First-principles data

Task: estimate the r2SCAN+rVV10//rev-vdW-DF2 result for the decomposition of WO$_2$F$_2$* to WO$_2$F* + F* over silicon-terminated tetragonal WSi$_2$(112) with preadsorbed oxygen (4.8 atoms/nm²) (A = 1.24 nm²) (remark: the same calculation in rev-vdW-DF2 missed its lab check on clean surfaces' barriers; the surface itself rearranges; the barrier may be too high, as the path starts above the reactants' lowest state; the saddle has no imaginary mode on a rigid slab).
Answer: activation energy (E$_a$) relative to the adsorbed reactant state 0.55 eV and reverse barrier referenced to the products adsorbed separately 1.08 eV

Q: What does r2SCAN+rVV10//rev-vdW-DF2 give for RuH$_2$(PF$_3$)$_4$* → RuH$_2$(PF$_3$)$_3$* + PF$_3$* on Al-terminated RuAl(100) with 1.9 CH$_3$CH(CH$_2$)CH$_3$ nm⁻² preadsorbed (A = 1.61 nm²) (remark: the same calculation in rev-vdW-DF2 missed its lab check on clean surfaces' barriers; an adsorbed state may be short-lived; further bonds break past the saddle)?
A: The activation energy (E$_a$) relative to the adsorbed reactant state is 0.84 eV.

Task: estimate the r2SCAN+rVV10//rev-vdW-DF2 result for the reaction Al(dmap)I2* → Al(dmap)I* + I* on Al/Cu-terminated η2-CuAl(001) (axes b < c < a) (dmap: 1-dimethylamino-2-propoxide) (remark: the same calculation in rev-vdW-DF2 missed its lab check).
Answer: activation energy (E$_a$) relative to the adsorbed reactant state 0.42 eV and transition-state energy referenced to the vapor-phase reactant -2.16 eV

Task: estimate the rev-vdW-DF2 result for H elimination from adsorbed Ir(hfac)(CO)$_2$, Ir(hfac)(CO)$_2$* → Ir(CF$_3$C(O)CC(CF$_3$)O)(CO)$_2$* + H*, on Ir(111) at an Zn precoverage of 15.5 nm⁻² (1.61 nm² cell, hfac: hexafluoroacetylacetonate) (remark: this method missed its lab check on clean surfaces' barriers).
Answer: activation energy (E$_a$) relative to the adsorbed reactant state 2.26 eV and transition-state energy referenced to the vapor-phase reactant 1.16 eV